Simulation summary

A zinc dopant on a lanthanum site in A-La2O3 (charge +1, spin 1, about Cs symmetry, nucleus: La with 7 O at 2.30 to 2.70 Å, 2.7 Å from the atom with the most spin, mean of 2 alike) was studied in r2SCAN on HSE06 geometries (remark: a lower, rearranged state exists; the isotropic part lacks core polarization), where its isotropic hyperfine constant a_iso of ¹³⁹La equals -2.68 MHz and its ¹³⁹La dipolar hyperfine term A_dip (A∥ = A_iso + 2A_dip) equals 13.5 MHz.